Within DFT (PBEsol), CaLa (No. 123) (superlattice with 3/3 periodicity) is found to have a ρ × λ parallel to the c axis of 17.22 10⁻¹⁶ Ω m².
Within DFT (PBEsol), alpha-Ti is found to have a ρ × λ parallel to the c axis of 9.606 10⁻¹⁶ Ω m².